Simulation summary

DFT (r2SCAN) gives an O atom (bonded to 1 In and 2 Ga; 3.26 Å from the defect) at interstitial H (charge +1; as a hydroxyl; nearest metals Ga at 2.5 Å, In at 2.6 Å, In at 2.8 Å, Zn at 2.8 Å and Ga at 2.8 Å) in amorphous InGaZnO4 (a-InGaZnO4) (remark: not checked against measurements; a learned potential made the glass; without the cell's charged background, about 0.2 eV higher per unit of positive charge; with the core hole its sign may differ) an initial-state chemical shift of the O 1s binding energy from its mean in the defect-free film of 0.21 eV and a change in the atom's initial-state O 1s binding energy on introducing the defect of 0.02 eV.